Relaxed structures from a DFT study of these cases:
- Sn on Ga's site with added H near the interface of amorphous Al2O3 on β-Ga2O3(-201)
- Sn on Ga's site near the interface of amorphous Al2O3 on β-Ga2O3(-201)

They can include metastable forms and reference structures, such as a clean host or a free molecule. Learned potentials proposed many of the starting structures, and made any amorphous part.

A periodic cell (Al48Ga59O162Sn, net moment 1 μB), relaxed in r2SCAN:
270
Lattice="10.5862 0 0 0.3246 10.5813 0 0 0 25.3893" pbc="T T T"
Al 0.464 9.935 0.015
Ga 5.974 8.677 0.112
Ga 3.684 6.654 0.202
Ga 9.883 2.253 0.33
Ga 7.833 0.139 0.399
Ga 1.69 4.237 0.421
O 3.379 4.854 0.809
O 5.451 6.938 0.772
O 7.606 9.076 1.027
O 0.986 2.675 1.075
O 6.206 4.013 1.144
O 0.401 5.516 1.055
O 8.389 6.13 1.141
O 4.771 9.945 1.086
O 9.594 0.469 1.165
O 6.659 1.424 1.248
O 3.885 1.906 1.223
O 2.614 7.694 1.26
O 10.491 8.495 1.29
O 1.853 10.43 1.296
O 8.808 3.382 1.382
Ga 6.457 5.877 2.006
Ga 4.347 3.756 2.064
Ga 3.22 9.268 2.146
Ga 2.082 1.596 2.21
Ga 1.042 7.19 2.218
Ga 8.694 8.021 2.168
Ga 5.084 0.776 2.391
Ga 7.28 2.886 2.462
Ga 9.375 4.946 2.453
Ga 10.845 10.114 2.613
O 4.943 5.299 3.117
O 7.129 7.351 3.143
O 2.771 3.202 3.157
O 9.898 6.712 3.237
O 3.329 0.372 3.272
O 5.516 2.509 3.311
O 7.665 4.63 3.338
O 2.078 6.045 3.406
O 4.293 8.184 3.41
O 1.497 8.835 3.386
O 9.268 9.438 3.443
O 0.636 1.075 3.477
O 6.455 10.252 3.515
O 8.331 1.757 3.592
O 10.509 3.925 3.55
Ga 1.646 4.371 4.004
Ga 3.794 6.49 3.952
Ga 5.997 8.522 4.01
Ga 10.014 2.257 4.148
Ga 7.804 0.088 4.15
Ga 3.22 0.472 5.118
Ga 9.749 6.891 5.105
Ga 5.43 2.623 5.159
Ga 7.561 4.773 5.183
Ga 1.38 8.957 5.224
O 4.883 0.972 5.742
O 7.101 3.082 5.747
O 9.264 5.214 5.71
O 0.846 7.284 5.723
O 3.07 9.411 5.747
O 2.039 1.642 5.939
O 4.301 3.866 5.909
O 1.477 4.512 5.893
O 6.43 5.978 5.934
O 3.67 6.595 5.872
O 8.609 8.059 5.938
O 5.867 8.71 5.898
O 7.691 0.257 5.994
O 9.886 2.39 6.003
O 10.781 10.151 5.972
Ga 4.111 8.343 6.938
Ga 0.465 1.083 6.999
Ga 8.117 2.019 7.01
Sn 2.694 3.244 6.997
Ga 10.238 4.163 6.989
Ga 4.908 5.421 6.952
Ga 1.889 6.284 6.954
Ga 7.073 7.495 6.963
Ga 9.23 9.572 6.99
Ga 6.267 10.471 6.973
O 9.326 0.767 8.012
O 6.578 1.423 8.015
O 0.89 2.892 8.022
O 8.727 3.567 8.027
O 3.12 5.05 8.009
O 0.358 5.656 7.997
O 5.294 7.118 7.983
O 2.537 7.784 7.97
O 7.471 9.223 7.996
O 4.738 9.86 7.989
O 1.558 0.06 8.227
O 5.898 4.308 8.219
O 8.098 6.419 8.217
O 10.279 8.515 8.222
O 3.794 2.12 8.268
Ga 3.264 0.431 8.817
Ga 5.481 2.623 8.843
Ga 7.579 4.767 8.824
Ga 9.787 6.843 8.811
Ga 1.383 8.958 8.793
Ga 9.188 0.917 9.873
Ga 0.774 3.05 9.904
Ga 2.981 5.171 9.904
Ga 5.171 7.266 9.855
Ga 7.344 9.373 9.862
O 0.303 1.355 10.422
O 2.5 3.464 10.388
O 4.679 5.595 10.448
O 6.863 7.692 10.432
O 9.037 9.813 10.425
O 5.854 0.004 10.616
O 8.029 2.124 10.638
O 10.203 4.258 10.642
O 3.999 8.455 10.62
O 3.117 0.637 10.657
O 5.301 2.781 10.687
O 7.466 4.903 10.69
O 1.815 6.356 10.672
O 9.663 6.999 10.674
O 1.251 9.099 10.65
Ga 1.349 0.283 11.651
Ga 6.482 1.532 11.672
Ga 3.532 2.415 11.68
Ga 8.658 3.667 11.676
Ga 5.7 4.539 11.731
Ga 0.248 5.782 11.708
Ga 7.885 6.641 11.723
Ga 2.451 7.885 11.677
Ga 10.08 8.744 11.677
Ga 4.643 9.988 11.65
O 1.98 1.821 12.648
O 10.703 10.289 12.649
O 4.731 1.176 12.73
O 4.12 3.967 12.675
O 6.324 6.075 12.725
O 8.528 8.179 12.68
O 2.873 9.613 12.685
O 7.519 0.451 12.849
O 9.712 2.588 12.841
O 6.931 3.304 12.755
O 9.114 5.422 12.787
O 0.682 7.541 12.797
O 5.682 8.915 12.844
O 1.3 4.684 12.852
O 3.46 6.853 12.954
Ga 9.217 0.909 13.362
Ga 0.818 3.012 13.407
Ga 7.367 9.355 13.428
Ga 2.962 5.161 13.47
Ga 5.155 7.277 13.48
Al 4.666 1.214 14.533
Al 2.789 9.738 14.454
Al 6.884 3.387 14.552
Al 9.133 5.501 14.61
Al 0.56 7.647 14.611
O 6.294 1.765 15.01
O 4.448 10.156 14.952
O 8.542 3.879 15.087
O 0.186 5.977 15.121
O 1.292 0.257 15.152
O 9.082 0.991 15.196
O 0.738 2.931 15.233
O 5.661 4.537 15.217
O 2.163 8.24 15.17
O 2.877 5.058 15.277
O 8.007 6.685 15.323
O 5.325 7.379 15.325
O 7.261 9.497 15.266
O 3.522 2.315 15.361
O 9.983 8.761 15.403
Al 6.428 6.078 15.932
Al 1.853 1.725 16.019
Al 7.304 0.679 16.122
Al 4.06 3.902 16.104
Al 9.637 2.738 16.222
Al 5.559 9.058 16.174
Al 10.497 10.36 16.18
Al 8.457 8.299 16.432
Al 1.353 5.156 16.451
Al 2.339 8.311 16.978
O 5.642 0.134 17.067
O 0.106 1.382 17.131
O 7.97 2.259 17.075
O 10.47 4.182 17.191
O 8.721 10.204 17.239
O 1.501 6.782 17.347
O 6.745 8.081 17.341
O 3.947 9.053 17.266
O 2.641 4.167 17.435
O 6.927 5.247 17.4
O 1.036 9.462 17.455
O 2.603 1.041 17.552
O 5.09 3.511 17.668
O 9.307 7.191 17.704
Al 4.09 0.145 17.921
Al 6.97 3.403 18.099
Al 1.075 0.431 18.29
Al 8.209 5.94 18.365
Al 3.806 4.111 18.725
Al 0.323 7.418 18.688
Al 7.792 0.538 18.819
Al 10.212 4.101 18.923
O 8.46 4.252 18.993
Al 6.625 8.269 19.114
O 6.621 1.909 19.171
O 10.701 5.743 19.554
O 2.104 7.905 19.616
O 4.364 0.441 19.668
O 4.173 5.559 19.656
O 7.479 6.804 19.721
O 4.922 8.336 19.71
O 7.543 9.632 19.705
O 9.147 0.685 19.883
O 0.464 2.867 19.855
O 10.298 8.582 19.919
O 1.17 0.167 19.957
O 3.486 2.934 20.003
Al 3.606 7.172 20.11
Al 5.21 2.061 20.277
Al 1.938 3.062 20.817
Al 1.23 9.098 20.847
Al 4.41 9.708 20.793
Al 10.529 1.269 20.899
Al 9.055 9.601 20.861
O 5.816 3.716 20.962
Al 5.031 5.295 21.333
Al 0.328 5.818 21.301
Al 7.987 6.491 21.392
O 1.666 4.654 21.663
O 9.243 5.235 21.832
O 4.087 6.856 21.796
O 2.913 9.419 21.764
O 1.573 1.816 21.95
O 8.645 8.029 21.919
O 10.6 10.235 21.917
O 5.396 1.471 21.973
O 0.908 7.323 21.992
O 6.408 6.234 22.072
O 5.545 9.311 22.079
O 9.498 2.206 22.226
O 8.144 10.548 22.307
Al 6.161 0.064 22.737
Al 5.612 3.133 22.756
O 4.294 4.405 22.761
Al 5.484 7.637 22.82
Al 8.896 3.731 22.886
Al 9.26 0.644 23.206
Al 2.652 4.753 23.161
O 7.199 3.702 23.481
Al 3.106 9.403 23.552
Al 1.742 1.711 23.671
Al 0.981 7.366 23.725
Al 8.627 8.284 23.668
O 6.919 7.956 23.985
O 3.06 0.525 24.092
O 2.068 3.397 24.14
O 2.191 6.124 24.205
O 9.868 7.036 24.228
O 4.269 8.151 24.18
O 0.24 1.022 24.349
O 1.526 8.948 24.252
O 5.279 2.416 24.401
O 9.764 4.138 24.395
O 9.412 9.723 24.394
O 6.206 10.494 24.492
O 8.264 1.665 24.66
Al 4.496 0.969 25.13
Al 6.83 2.88 25.135
Al 9.586 5.65 25.28

A periodic cell (Al48Ga59O162Sn, charge +1), relaxed in r2SCAN:
270
Lattice="10.5862 0 0 0.3246 10.5813 0 0 0 25.3893" pbc="T T T"
Al 0.465 9.937 0.014
Ga 5.975 8.675 0.115
Ga 3.683 6.655 0.201
Ga 9.886 2.257 0.331
Ga 7.835 0.137 0.404
Ga 1.69 4.24 0.415
O 3.375 4.856 0.829
O 5.449 6.938 0.79
O 7.601 9.078 1.045
O 0.987 2.683 1.091
O 0.396 5.516 1.071
O 4.77 9.942 1.103
O 9.597 0.469 1.175
O 3.886 1.907 1.234
O 6.208 4.011 1.156
O 8.387 6.13 1.154
O 6.659 1.418 1.268
O 2.618 7.687 1.278
O 10.49 8.491 1.303
O 1.856 10.43 1.308
O 8.819 3.378 1.407
Ga 6.459 5.876 2.011
Ga 4.348 3.753 2.069
Ga 3.222 9.267 2.148
Ga 2.084 1.596 2.212
Ga 1.04 7.186 2.219
Ga 8.695 8.019 2.171
Ga 5.088 0.773 2.393
Ga 7.282 2.883 2.465
Ga 9.38 4.942 2.457
Ga 10.847 10.112 2.615
O 4.945 5.295 3.134
O 2.778 3.195 3.18
O 9.898 6.709 3.248
O 7.132 7.347 3.159
O 3.33 0.374 3.284
O 5.517 2.51 3.323
O 7.667 4.628 3.348
O 2.075 6.044 3.422
O 4.292 8.185 3.427
O 1.496 8.833 3.395
O 0.64 1.071 3.491
O 9.272 9.434 3.457
O 6.453 10.255 3.533
O 8.329 1.759 3.61
O 10.508 3.927 3.571
Ga 3.793 6.49 3.947
Ga 1.648 4.367 4.002
Ga 5.999 8.522 4.009
Ga 7.806 0.086 4.15
Ga 10.015 2.255 4.145
Ga 3.222 0.471 5.122
Ga 9.751 6.891 5.108
Ga 5.433 2.619 5.163
Ga 7.564 4.772 5.186
Ga 1.38 8.955 5.226
O 4.881 0.973 5.75
O 9.264 5.215 5.718
O 0.846 7.284 5.728
O 7.099 3.085 5.756
O 3.067 9.413 5.755
O 4.301 3.854 5.926
O 1.488 4.505 5.896
O 6.432 5.973 5.941
O 3.672 6.588 5.873
O 8.611 8.056 5.943
O 5.868 8.706 5.901
O 7.693 0.255 5.996
O 2.05 1.645 5.952
O 9.893 2.39 6.005
O 10.786 10.15 5.979
Ga 1.892 6.281 6.95
Ga 4.113 8.341 6.936
Ga 0.467 1.082 7.002
Ga 8.119 2.016 7.008
Sn 2.693 3.245 7.006
Ga 10.239 4.16 6.987
Ga 4.91 5.419 6.955
Ga 7.074 7.493 6.966
Ga 9.231 9.57 6.993
Ga 6.27 10.468 6.971
O 9.328 0.768 8.011
O 6.577 1.423 8.01
O 0.898 2.893 8.021
O 8.729 3.565 8.022
O 3.119 5.043 8.008
O 0.361 5.653 7.989
O 5.292 7.115 7.981
O 2.539 7.781 7.965
O 7.472 9.221 7.995
O 4.738 9.861 7.984
O 1.562 0.056 8.22
O 5.902 4.304 8.215
O 8.103 6.413 8.21
O 10.285 8.509 8.214
O 3.795 2.12 8.261
Ga 3.266 0.429 8.813
Ga 5.482 2.621 8.841
Ga 7.582 4.764 8.822
Ga 9.791 6.84 8.807
Ga 1.385 8.955 8.789
Ga 9.189 0.916 9.876
Ga 0.776 3.048 9.91
Ga 2.983 5.169 9.91
Ga 5.173 7.267 9.857
Ga 7.346 9.372 9.865
O 0.309 1.35 10.403
O 2.506 3.459 10.369
O 4.685 5.591 10.43
O 6.868 7.687 10.416
O 9.042 9.808 10.409
O 5.854 0.006 10.603
O 3.121 0.635 10.645
O 8.027 2.126 10.623
O 10.203 4.26 10.626
O 3.999 8.457 10.607
O 1.255 9.097 10.64
O 5.303 2.778 10.676
O 7.469 4.899 10.68
O 1.815 6.358 10.656
O 9.667 6.996 10.664
Ga 1.35 0.282 11.647
Ga 4.646 9.988 11.65
Ga 6.484 1.531 11.671
Ga 3.535 2.414 11.676
Ga 8.66 3.667 11.675
Ga 5.702 4.538 11.728
Ga 0.25 5.783 11.706
Ga 7.887 6.64 11.719
Ga 2.452 7.886 11.675
Ga 10.082 8.743 11.673
O 1.978 1.826 12.627
O 10.703 10.292 12.631
O 4.732 1.175 12.721
O 6.932 3.301 12.745
O 4.118 3.97 12.655
O 6.322 6.077 12.707
O 8.527 8.18 12.664
O 2.876 9.613 12.676
O 7.527 0.444 12.831
O 9.72 2.581 12.821
O 1.307 4.679 12.832
O 9.116 5.421 12.774
O 0.685 7.54 12.787
O 5.691 8.909 12.827
O 3.466 6.848 12.936
Ga 9.22 0.908 13.362
Ga 0.82 3.012 13.405
Ga 7.37 9.354 13.43
Ga 2.963 5.161 13.469
Ga 5.158 7.277 13.478
Al 4.669 1.21 14.532
Al 6.888 3.384 14.55
Al 2.792 9.736 14.451
Al 9.136 5.5 14.605
Al 0.563 7.646 14.611
O 4.454 10.149 14.936
O 6.299 1.759 14.994
O 1.296 0.26 15.138
O 8.549 3.876 15.07
O 0.191 5.973 15.107
O 9.085 0.988 15.19
O 0.74 2.93 15.226
O 5.664 4.537 15.206
O 2.167 8.237 15.163
O 2.88 5.055 15.27
O 8.008 6.684 15.311
O 5.328 7.377 15.317
O 7.263 9.495 15.261
O 3.524 2.314 15.351
O 9.984 8.761 15.396
Al 6.431 6.077 15.93
Al 1.855 1.723 16.017
Al 7.303 0.681 16.123
Al 4.063 3.899 16.102
Al 9.638 2.739 16.221
Al 5.559 9.057 16.173
Al 10.497 10.359 16.18
Al 8.459 8.297 16.432
Al 1.355 5.155 16.451
Al 2.341 8.311 16.976
O 5.64 0.136 17.057
O 0.109 1.382 17.124
O 7.968 2.265 17.058
O 10.471 4.181 17.187
O 8.721 10.205 17.238
O 1.499 6.782 17.341
O 6.745 8.079 17.337
O 3.949 9.053 17.26
O 2.645 4.167 17.429
O 6.934 5.243 17.393
O 1.04 9.464 17.448
O 2.606 1.04 17.548
O 5.093 3.512 17.662
O 9.308 7.188 17.7
Al 4.092 0.145 17.921
Al 6.972 3.401 18.095
Al 1.078 0.432 18.288
Al 8.213 5.934 18.364
Al 3.809 4.108 18.723
Al 0.324 7.412 18.688
Al 7.79 0.528 18.826
Al 10.214 4.095 18.921
O 8.461 4.245 18.99
Al 6.624 8.26 19.114
O 6.622 1.905 19.166
O 10.701 5.738 19.553
O 2.104 7.9 19.615
O 4.368 0.435 19.669
O 4.174 5.554 19.659
O 7.481 6.796 19.719
O 4.922 8.33 19.714
O 7.541 9.623 19.709
O 9.143 0.678 19.892
O 0.464 2.861 19.854
O 10.3 8.576 19.92
O 1.168 0.164 19.955
O 3.489 2.929 20
Al 3.605 7.167 20.113
Al 5.214 2.056 20.278
Al 1.94 3.056 20.814
Al 1.232 9.095 20.844
Al 4.41 9.703 20.795
Al 10.529 1.265 20.899
Al 9.056 9.593 20.863
O 5.817 3.711 20.966
Al 5.032 5.29 21.334
Al 0.329 5.812 21.3
Al 7.988 6.484 21.391
O 1.666 4.648 21.664
O 9.245 5.23 21.839
O 4.085 6.85 21.802
O 2.912 9.415 21.767
O 8.646 8.021 21.92
O 10.601 10.23 21.922
O 5.399 1.467 21.978
O 1.573 1.812 21.95
O 0.91 7.314 21.997
O 6.409 6.23 22.075
O 5.536 9.308 22.091
O 9.498 2.201 22.236
O 8.143 10.535 22.322
Al 6.159 0.059 22.744
Al 5.613 3.13 22.756
O 4.296 4.402 22.767
Al 5.484 7.629 22.821
Al 8.897 3.729 22.891
Al 9.262 0.638 23.205
Al 2.653 4.751 23.159
O 7.199 3.701 23.488
Al 3.106 9.398 23.552
Al 1.742 1.708 23.67
Al 0.98 7.362 23.728
Al 8.626 8.287 23.665
O 6.92 7.954 23.993
O 3.058 0.52 24.1
O 2.069 3.395 24.145
O 2.187 6.114 24.22
O 9.867 7.037 24.237
O 4.267 8.141 24.192
O 1.529 8.942 24.262
O 0.241 1.022 24.359
O 5.277 2.416 24.408
O 9.761 4.133 24.412
O 9.411 9.722 24.406
O 6.204 10.492 24.505
O 8.261 1.668 24.678
Al 4.492 0.971 25.131
Al 6.828 2.881 25.133
Al 9.583 5.653 25.285

A periodic cell (Al48Ga59O162Sn, charge +1), relaxed in HSE06:
270
Lattice="10.5862 0 0 0.3246 10.5813 0 0 0 25.3893" pbc="T T T"
Al 0.464 9.945 0.01
Ga 5.973 8.686 0.103
Ga 3.675 6.665 0.195
Ga 9.879 2.263 0.332
Ga 7.838 0.145 0.405
Ga 1.683 4.248 0.407
O 3.367 4.863 0.817
O 5.444 6.947 0.771
O 7.601 9.086 1.029
O 0.986 2.687 1.077
O 0.393 5.523 1.063
O 4.766 9.95 1.101
O 9.597 0.474 1.168
O 3.885 1.91 1.231
O 6.205 4.013 1.152
O 8.387 6.135 1.155
O 6.655 1.425 1.263
O 2.616 7.692 1.282
O 10.487 8.499 1.307
O 1.851 10.434 1.311
O 8.818 3.383 1.411
Ga 6.449 5.889 1.998
Ga 4.341 3.763 2.057
Ga 3.219 9.277 2.142
Ga 2.076 1.604 2.208
Ga 1.035 7.197 2.219
Ga 8.689 8.031 2.167
Ga 5.082 0.783 2.387
Ga 7.276 2.893 2.459
Ga 9.371 4.95 2.454
Ga 10.844 10.117 2.61
O 4.935 5.309 3.114
O 7.119 7.362 3.141
O 2.768 3.209 3.163
O 9.892 6.716 3.249
O 3.324 0.385 3.283
O 5.513 2.517 3.322
O 7.662 4.635 3.348
O 2.071 6.051 3.422
O 4.287 8.191 3.426
O 1.485 8.842 3.397
O 9.26 9.451 3.444
O 0.626 1.084 3.478
O 6.448 10.262 3.528
O 8.321 1.769 3.61
O 10.504 3.935 3.568
Ga 3.787 6.498 3.941
Ga 1.641 4.375 3.997
Ga 5.992 8.533 4.003
Ga 7.798 0.098 4.148
Ga 10.007 2.265 4.142
Ga 3.224 0.47 5.122
Ga 9.754 6.887 5.11
Ga 5.433 2.618 5.162
Ga 7.566 4.769 5.186
Ga 1.381 8.954 5.227
O 4.883 0.972 5.742
O 9.265 5.213 5.715
O 0.849 7.283 5.724
O 3.068 9.413 5.749
O 7.097 3.084 5.753
O 4.303 3.844 5.941
O 1.496 4.5 5.892
O 3.675 6.584 5.87
O 5.871 8.702 5.897
O 7.694 0.253 5.995
O 2.057 1.642 5.964
O 9.895 2.389 6.005
O 6.438 5.965 5.953
O 8.618 8.05 5.951
O 10.791 10.145 5.99
Ga 1.892 6.281 6.95
Ga 4.113 8.342 6.935
Ga 0.466 1.081 7.002
Ga 8.116 2.017 7.011
Sn 2.69 3.248 7.007
Ga 10.235 4.16 6.989
Ga 4.91 5.419 6.956
Ga 7.075 7.493 6.965
Ga 9.23 9.569 6.993
Ga 6.269 10.469 6.972
O 9.325 0.773 8.012
O 6.568 1.431 8.002
O 0.9 2.901 8.021
O 8.721 3.571 8.015
O 3.112 5.041 8.01
O 0.353 5.659 7.978
O 5.287 7.118 7.983
O 2.533 7.787 7.955
O 7.468 9.224 7.996
O 4.731 9.87 7.974
O 1.561 0.056 8.224
O 5.9 4.305 8.221
O 8.102 6.414 8.216
O 10.284 8.51 8.219
O 3.789 2.125 8.261
Ga 3.263 0.434 8.812
Ga 5.476 2.624 8.841
Ga 7.579 4.767 8.824
Ga 9.788 6.843 8.808
Ga 1.383 8.957 8.79
Ga 9.194 0.91 9.88
Ga 0.782 3.042 9.914
Ga 2.988 5.162 9.915
Ga 5.177 7.259 9.861
Ga 7.351 9.365 9.868
O 0.313 1.346 10.401
O 2.509 3.454 10.371
O 4.688 5.585 10.429
O 6.871 7.681 10.415
O 9.046 9.803 10.407
O 3.128 0.625 10.646
O 8.036 2.115 10.637
O 10.212 4.248 10.64
O 4.008 8.444 10.623
O 1.263 9.089 10.642
O 6.187 10.575 10.617
O 5.308 2.768 10.678
O 7.475 4.892 10.682
O 1.825 6.346 10.674
O 9.675 6.989 10.665
Ga 1.353 0.277 11.649
Ga 6.487 1.524 11.676
Ga 3.538 2.409 11.682
Ga 8.663 3.66 11.679
Ga 5.705 4.534 11.733
Ga 0.252 5.777 11.713
Ga 7.889 6.636 11.724
Ga 2.457 7.88 11.683
Ga 10.084 8.738 11.677
Ga 4.649 9.982 11.654
O 1.975 1.826 12.619
O 4.116 3.972 12.648
O 10.699 10.294 12.622
O 4.732 1.174 12.728
O 6.319 6.078 12.701
O 8.523 8.183 12.657
O 2.876 9.611 12.68
O 7.529 0.441 12.841
O 9.72 2.576 12.828
O 6.932 3.301 12.75
O 1.306 4.675 12.844
O 9.119 5.421 12.779
O 0.683 7.54 12.794
O 5.692 8.907 12.838
O 3.468 6.844 12.95
Ga 9.221 0.905 13.366
Ga 0.819 3.007 13.407
Ga 7.37 9.352 13.434
Ga 2.963 5.156 13.473
Ga 5.161 7.275 13.482
Al 4.671 1.207 14.54
Al 2.793 9.732 14.455
Al 6.892 3.381 14.556
Al 9.141 5.498 14.61
Al 0.561 7.646 14.619
O 4.453 10.147 14.94
O 6.3 1.757 14.999
O 1.297 0.251 15.142
O 8.553 3.876 15.072
O 0.193 5.974 15.114
O 9.087 0.982 15.194
O 0.739 2.912 15.225
O 5.669 4.532 15.214
O 2.163 8.238 15.169
O 2.879 5.041 15.272
O 8.015 6.679 15.318
O 5.342 7.374 15.319
O 7.267 9.492 15.265
O 3.527 2.308 15.364
O 9.983 8.76 15.406
Al 6.439 6.072 15.929
Al 1.854 1.712 16.016
Al 7.306 0.68 16.127
Al 4.062 3.896 16.114
Al 9.644 2.735 16.22
Al 5.565 9.054 16.176
Al 10.495 10.358 16.184
Al 8.457 8.299 16.438
Al 1.365 5.16 16.459
Al 2.337 8.316 16.979
O 5.637 0.131 17.056
O 0.11 1.377 17.124
O 7.97 2.268 17.055
O 10.487 4.174 17.186
O 8.717 10.211 17.244
O 1.497 6.789 17.345
O 6.75 8.081 17.342
O 3.949 9.05 17.258
O 2.661 4.187 17.437
O 6.932 5.248 17.395
O 2.603 1.032 17.547
O 1.037 9.466 17.451
O 5.096 3.52 17.671
O 9.306 7.193 17.706
Al 4.09 0.14 17.916
Al 6.976 3.404 18.089
Al 1.076 0.43 18.287
Al 8.208 5.943 18.364
Al 3.818 4.119 18.734
Al 0.322 7.414 18.691
Al 7.787 0.53 18.83
Al 10.213 4.102 18.916
O 8.463 4.253 18.977
Al 6.627 8.265 19.116
O 6.625 1.911 19.162
O 10.694 5.744 19.554
O 2.107 7.907 19.615
O 4.366 0.441 19.663
O 4.173 5.564 19.67
O 7.477 6.8 19.721
O 4.923 8.339 19.713
O 7.544 9.625 19.71
O 9.134 0.679 19.9
O 0.455 2.869 19.856
O 10.305 8.582 19.919
O 1.159 0.173 19.954
O 3.483 2.937 20.001
Al 3.607 7.177 20.119
Al 5.213 2.063 20.274
Al 1.932 3.062 20.811
Al 1.232 9.104 20.835
Al 4.41 9.71 20.79
Al 10.521 1.27 20.9
Al 9.06 9.597 20.862
O 5.806 3.716 20.967
Al 5.028 5.297 21.339
Al 0.32 5.814 21.3
Al 7.985 6.487 21.392
O 1.66 4.653 21.659
O 9.238 5.231 21.838
O 4.088 6.86 21.803
O 2.911 9.421 21.759
O 1.562 1.821 21.947
O 8.649 8.022 21.913
O 10.598 10.235 21.919
O 5.408 1.472 21.971
O 0.907 7.311 21.996
O 6.406 6.238 22.074
O 5.529 9.32 22.088
O 9.489 2.203 22.24
O 8.143 10.523 22.333
Al 6.157 0.064 22.743
Al 5.606 3.134 22.751
O 4.289 4.408 22.764
Al 5.482 7.642 22.815
Al 8.888 3.73 22.895
Al 9.262 0.64 23.204
Al 2.646 4.759 23.151
O 7.191 3.695 23.486
Al 3.105 9.405 23.544
Al 1.733 1.717 23.664
Al 0.975 7.37 23.723
Al 8.624 8.306 23.652
O 6.918 7.973 23.979
O 3.048 0.528 24.094
O 2.055 3.406 24.135
O 2.186 6.124 24.212
O 9.862 7.049 24.233
O 4.264 8.152 24.185
O 1.529 8.947 24.259
O 0.237 1.029 24.357
O 5.269 2.418 24.401
O 9.743 4.145 24.412
O 9.415 9.73 24.404
O 6.189 10.499 24.499
O 8.258 1.673 24.68
Al 4.484 0.975 25.125
Al 6.819 2.876 25.128
Al 9.579 5.665 25.283
